DFT results

crystal  symmetry  case  theory  remark  result
intermetallic Rh$_{3}$AgIn$_{4}$  P4/mmm  -  r2SCAN meta-GGA  -  net magnetic moment μ 0.0 μ_B/atom
Al2 N4 Si1 Zn1  I$\bar{4}$2m  -  r2SCAN meta-GGA  -  net magnetic moment μ 0.0 μ_B/atom
ScPtCd  Cmcm  (011) surface  r2SCAN meta-GGA  -  surface energy per unit area 1.1 J/m2
Cu$_{3}$Nb$_{2}$O$_{8}$ (copper niobium oxide)  P$\bar{1}$  -  HSE06 hybrid DFT  -  HSE06 BTE mean free path Λ$_{50}$ at 50% thermal conductivity accumulation at 300 K 31.4 nm; Γ$_{4ph}$/Γ$_{total}$ of heat-carrying modes (300 K, BTE, HSE06) 8.0 %; fraction of bulk lattice thermal conductivity retained at a grain size of 50 nm at 300 K (HSE06) 61 %
SnAs$_{3}$ (tin arsenide)  P2/m  temperature: 300  Boltzmann equation in PET-MAD, on a structure that the potential relaxed and DFT didn't  -  relative weight of the Wigner coherence term in κ$_{lat}$ at 300 K (BTE with an ML interatomic potential) 0.44 %; proportion of heat-carrying phonon scattering due to 4-phonon interactions at 300 K (Peierls-Boltzmann equation, machine-learning force field) 11.1 %; thermal-conductivity-weighted median phonon mean free path at 300 K from the BTE with a machine-learning interatomic potential 67.1 nm; lattice contribution to the a-axis thermal conductivity at 300 K (MLFF + BTE) 6.76 W/m·K; κ$_{L}$ along b at 300 K (BTE, MLIP) 24.52 W/m·K; MLIP-based BTE lattice thermal conductivity along c at 300 K 2.45 W/m·K
dysprosium(III) sulfide  R$\bar{3}$c  -  r²SCAN with independent particles and G0W0's gap, at 589 nm  4f levels left out  double refraction at 589 nm (if that is longer than the direct-gap wavelength) 0.036; refractive index at 589 nm (for photon energies below the direct gap) 2.35
BiNi$_{2}$ScO$_{6}$ (bismuth nickel scandium oxide)  R3  double counting: following, bands: r2scan, kelvin: 600, wavelength: 633  r²SCAN+DMFT at 600 K with no U on the anions, paramagnetic, at long wavelengths  -  static electronic refractive index (DFT+DMFT) 2.50
Zr2TiN4  Fd-3m  -  r2SCAN meta-GGA  -  net magnetic moment μ 0.0 μ_B/atom
NdHf$_{3}$S$_{6}$ (neodymium hafnium sulfide)  I4$_{1}$/amd  -  r²SCAN+rVV10  -  width of the transparency window above the lowest plasmon 0.00 eV; hyperbolic window width ΔE 0.00 eV; chroma 27; L* value 41; color coordinate a* 4; colour coordinate b* -27
TiV$_{2}$O$_{7}$ (titanium vanadium oxide)  C2  -  r²SCAN+U  -  G 43 GPa; elastic modulus (E) 102 GPa
S4 Se1 Zn5  I$\bar{4}$m2  -  r2SCAN meta-GGA  -  lattice thermal conductivity κ$_{a}$ at 300 K from r2SCAN BTE calculations 19.69 W/m·K; r2SCAN lattice thermal conductivity κ$_{L}$ in the b direction at 300 K from the phonon Boltzmann equation 19.69 W/m·K; lattice contribution to the c-axis thermal conductivity at 300 K from Boltzmann transport theory at the r2SCAN level 14.83 W/m·K; MFP below which phonons contribute 50% of κ$_{lat}$ at 300 K (r²SCAN, BTE) 240.1 nm; isotope-pure κ$_{ph}$ at T = 300 K, averaged over directions (BTE, r2SCAN) 18.98 W/m·K; four-phonon contribution to the total scattering rate of heat-carrying phonons at 300 K (BTE, r2SCAN) 14.9 %
thorium(IV) phosphide  I$\bar{4}$3d  temperature: 600, bands: hse06, carriers: electrons, doping: 19  perturbation theory (r²SCAN)  -  optical dielectric constant (AMSET input) 18.7
CsLaIn$_{4}$I$_{8}$ (cesium lanthanum indium iodide)  P1  -  r²SCAN+rVV10  -  mass density 5.13 g/cm³; E$_{compound}$ − E$_{competing}$ phases 38 meV/atom; cohesion energy 2.97 eV/atom
LiMo2N3  R-3m  -  DFT (PBEsol)  -  calculated band-gap energy 0.0 eV
mercury sulfide  C2/c  temperature: 300  r²SCAN+rVV10  -  lattice contribution to the c-axis thermal conductivity at 300 K from Boltzmann transport theory at the r2SCAN level 2.71 W/m·K
Zn$_{2}$W$_{3}$O$_{8}$ (zinc tungsten oxide)  P6$_{3}$mc  temperature: 300  Boltzmann equation in the hybrid HSE06  -  average κ$_{L}$ at 300 K (HSE06, BTE) 11.66 W/m·K; lowest principal lattice thermal conductivity (LTC) at 300 K from an HSE06 phonon BTE calculation 6.53 W/m·K; ratio of maximum to minimum directional lattice thermal conductivity at 300 K from the Boltzmann transport equation with HSE06 2.18; HSE06 mean relative line width of the phonon modes at 300 K from the Peierls-Boltzmann equation 1.09 %; HSE06 BTE fraction of phonon thermal conductivity arising from intermode tunneling at 300 K 2.15 %